Compound	Space group	Theory	Remark	Energy of formation [eV per atom]
Al₂Ru₃Ta	P4/mmm, tetragonal	PET-MAD-S 1.6 (machine-learned potential)	-	-0.74
ZnIn2S2Te2	P1	optB86b-vdW	doubtful: it includes the strain energy of another functional's geometry	-0.51
Al3GaP2As2	Pmm2	DFT-r2SCAN	-	-0.63
ZnAgIn₂	P4mm, tetragonal	PET-MAD-S 1.6 (machine-learned potential)	-	0.03
RuWV₄	Cmmm, orthorhombic	PET-OMat-S (machine-learned potential)	-	-0.21
Ga₂Zn₆Ca₃Sr	R3m, rhombohedral	DFT-r2SCAN	-	-0.31
NaBC	P63/mmc	vdW-DF3-opt1	-	-0.10
Pb₅SSe₂Te₂	I4mm, tetragonal	SCAN	doubtful: it includes the strain energy of another functional's geometry	-0.49